monoclinic Hf$_{2}$S$_{3}$Se (Pm), atomically thin sheet, 1 layer
functional: HISS+SOC
calculated energy band gap: 2.0 eV

monoclinic In$_{3}$GaAs$_{2}$Sb$_{2}$ (C2/m), (100)-oriented surface, 13.4 Å film
functional: LDA
vacuum work function: 4.2 eV

orthorhombic Zr$_{3}$Co$_{4}$Ge$_{2}$Si$_{2}$ (Immm), neutral Si-site vacancy (VSi), 33-atom cell, from the pure elements
functional: LDA
remark: doubtful: it includes the strain energy of another functional's geometry
E$_{f}$: 4.1 eV

tetragonal TaMoO$_{4}$ (I4$_{1}$md), (110)-oriented surface, 9.7 Å film
functional: HSE06
calculated energy band gap: 0.4 eV

tetragonal Au$_{2}$Zn$_{2}$In (I4/mmm), (101)-oriented surface, 10.7 Å film
functional: HSE06
calculated energy band gap: 0.0 eV

tetragonal Y$_{2}$SnS (I4$_{1}$/amd)
functional: r2SCAN
bulk modulus B: 69 GPa

BaCa2Br6 (P-31m), (11-20) surface, 11.0 Å film
functional: r2SCAN
IP: 7.2 eV

hexagonal Ni$_{5}$Al (P$\bar{6}$2m), (10$\bar{1}$0)-oriented surface, 11.2 Å film
functional: r2SCAN+rVV10
vacuum work function: 4.4 eV

MgPd$_{2}$As, film with its surfaces parallel to the (001) planes, about 8 Å thick (on the ordered crystal's own axes), with In for the outermost Mg
functional: r2SCAN
mean density of states in a window of roughly ±0.2 eV centred on E$_{F}$: 0.442 states/eV per atom

monoclinic Hf$_{2}$STe$_{3}$ (C2/m), atomically thin sheet, 2 layers
functional: HSE12
remark: doubtful
calculated energy band gap: 0.4 eV

trigonal HfTi$_{3}$Al$_{2}$C$_{2}$ (P3m1), Nb substitutional on Ti (NbTi) (site 3 of 3), 1 in 12
functional: HSE06
mean density of states in a window of roughly ±0.4 eV centred on E$_{F}$: 0.263 states/eV per atom

monoclinic HfTa$_{2}$SnSe$_{8}$ (P2/m), atomically thin sheet, 1 layer
functional: r2SCAN+rVV10
vacuum work function: 5.3 eV

tetragonal La$_{2}$Ni$_{2}$GeSi (P4mm), Zn substitutional on Si (ZnSi), 1 in 4
functional: HSE06
mean density of states in a window of roughly ±0.4 eV centred on E$_{F}$: 0.503 states/eV per atom

Pt2Al3 (P-3m1), In substituting for Pt, 8.33% In
functional: vdW-DF-C09
mean density of states in a window of roughly ±0.4 eV centred on E$_{F}$: 0.188 states/eV per atom

tetragonal Sc$_{2}$LiAl$_{2}$ (P4/mbm)
functional: PBEsol
atomic volume: 20 Å³/atom

triclinic RuP$_{3}$ (P$\bar{1}$)
functional: HSE06
calculated largest E$_{g}$ near the Fermi energy: 1.924 eV
calculated HOMO-LUMO energy gap ΔE$_{HL}$: 1.924 eV